- Zn4Mg3CdSe8 (P3m1): PET-OMAD-S (machine-learned potential) (remark: without LO-TO splitting) top zone-centre optical mode 321 1/cm
- WV3O8 (P2/m): PBEsol cell parameter a 4.633 angstrom, b lattice parameter 2.828 angstrom, unit cell dimension c 9.244 angstrom, crystal density 6.370 g/cm^3, mean NN distance 1.908 angstrom, conventional unit-cell parameter β 90.74 deg
- Fe4Rh5Zn (P4/mmm): MACE-MPA-0 (machine-learned potential) formation energy per atom -0.1 eV per atom
- AlVRh2 (Fm-3m): PET-OMat-S (machine-learned potential) cell volume per atom 14 Å3/atom
- CoB2O4 (C2/c), 90° magnetic spiral: PBEsol+U largest local magnetic moment (spin contribution) 2.655 Bohr magnetons
- C4H8CuN2O4 (P21/c), under 2 GPa pressure: rVV10 calculated band gap E_g 0.9 eV
- Ca2MnO4 (I4/mmm), on the lattice of Ca2TaO4: PBEsol calculated band gap E_g 0.0 eV
- PtCuRuTa (Pmmm): BEEF-vdW min. optical phonon freq. at Γ (imag. as negative) 95.37 1/cm
- GaCu2AuS4 (Ama2): PBEsol+DMFT largest persistent d-electron local moment in the paramagnet 0.017 Bohr magnetons, max. instantaneous d moment 0.404 Bohr magnetons, QP mass enhancement 1.006
- ScO2 (C2/m), biaxially strained by -2.4% in the (001) plane: BLYP (remark: doubtful) hole eff. mass (directional harmonic avg.) 2.304 m_0
- Al3PtNi2 (P3m1), +1% (10-10) biaxial strain, out-of-plane dimension fixed: r2SCAN DOS within ~0.2 eV of E_F 0.472 states/eV per atom, strain energy 2.986 meV per atom, mean in-plane stress σ_∥ (positive = tensile) 3.514 GPa
- Li4SrGe3 (P4/mmm): MACE-MPA-0 (machine-learned potential) elastic constant C44 17.49 GPa, ν_VRH 0.236, v_L (polycrystal) 3.723 km s⁻¹, transverse acoustic velocity v_T in polycrystalline form 2.188 km s⁻¹, Θ_D (elastic) 260.3 K